DFT results

According to HSE06, VFe₂Co (F-43m, cubic) has a computed electronic band gap of 0.00 eV.
At the r2SCAN level, Ta₂TeSe₂ (P2₁/m, monoclinic) shows a bare intraband plasma frequency ħω_p of 1.59 eV, a minimum principal-axis bare plasma energy ħω_p,min of 1.04 eV, an energy of the lowest plasmon mode of 20.61 eV, a solar energy absorption of an opaque layer of 61 %, a visible transmittance T_vis at a film thickness of 10 nm of 42 % and a bandwidth of hyperbolic dispersion of 0.00 eV.
According to r2SCAN, Ca₄MnN₄ (P-1, triclinic) has a ⟨V_Bader⟩(Ca) of 13.1 Å³, a ⟨V_Bader⟩(Mn) of 9.9 Å³ and a ⟨V_Bader⟩(N) of 18.0 Å³.
According to r2SCAN, Ti₄CoSi (P4/mcc, tetragonal) has a Ti 3d PDOS per atom integrated over occupied states of 2.9, an occupied Ti 3d band centre relative to EF of -1.39 eV, a Co 3d PDOS per atom integrated over occupied states of 7.9, an occupied Co 3d band centre relative to EF of -2.16 eV, a Si 3p PDOS per atom integrated over occupied states of 3.2 and an occupied Si 3p band centre relative to EF of -3.35 eV.